DFT-r2SCAN gives AcRh2Sn [R-3m] a reflectance dip wavelength of 720 nm and a reflectance at the local minimum of the reflection spectrum of 48 %.

DFT-r2SCAN gives Sr2Pd4AuSb3 [P-4m2] a reflectance dip wavelength of 720 nm and a reflectance at the local minimum of the reflection spectrum of 50 %.